Computed values

[HSE06 on r2SCAN geometries] a-InGaZnO4 (cooling rate 3 K/ps), O atom (neighbours Ga at 1.83 Å (which has 4 O), Ga at 1.84 Å (4 O), In at 2.25 Å (6 O); 2.84 Å from the defect) at interstitial H (charge -1; as H on metal; nearest metals In at 1.7 Å, Zn at 2.5 Å, Ga at 2.7 Å, Ga at 2.7 Å and Ga at 3.6 Å) (remark: such values missed their lab check; a learned potential made the glass; usually not the lowest form at this charge; includes a lasting rearrangement of the glass): C_Q(¹⁷O) = 5.26 MHz, EFG asymmetry parameter η = 0.50